DFT results

We ran HSE06 on r2SCAN geometries on a Zn atom (bonded to 4 O; 3.94 Å from the defect) at an O vacancy (charge 0; the missing O was bonded to 3 Ga and 1 Zn; nearest metals Ga at 1.6 Å, Ga at 1.7 Å, Ga at 2.1 Å, Zn at 2.4 Å and Ga at 3.1 Å) in non-crystalline Ga-Zn oxide of metal composition Ga:Zn = 1:2 (remark: such values missed their lab check; a learned potential made the glass) and found that its ⁶⁷Zn quadrupole coupling constant (C_Q) is 23.5 MHz.